DFT results

## SiO2 (space group C2), element: Si
PBEsol results
remark: with PBEsol standing in
largest ²⁹Si chemical shielding anisotropy (CSA) span: 27 ppm